Crystal & System & Method & Remark & Result \\
\hline
GaN & (As$_{\mathrm{N}}$ + Zn$_{\mathrm{Ga}}$) complex, charge 0, spin 1/2, about Cs symmetry, nucleus: Ga with 3 N at 1.92 to 1.94 Å and 1 As at 2.28 Å, 2.28 Å from the atom with the most spin, mean of 2 alike & r2SCAN on HSE06 geometries & the isotropic part lacks core polarization; in a test radical the isotropic part was over 25% off the all-electron value & isotropic ⁶⁹Ga hyperfine coupling a -40.2 MHz; axial ⁶⁹Ga hyperfine coupling b (A∥ = a + 2b) 3.35 MHz \\
atomic I on the Al-terminated (001) facet of θ-CuAl$_2$ pre-dosed with 19.2 H per nm² & 1.46 nm² of surface per periodic cell & RPBE//rev-vdW-DF2 & the same calculation in rev-vdW-DF2 missed its lab check on clean surfaces; the layer rearranges into a higher form than its reference, and a lower one may exist & adsorption energy (negative if bound) -1.84 eV; change in adsorption energy from the clean surface (positive if weaker) 0.55 eV \\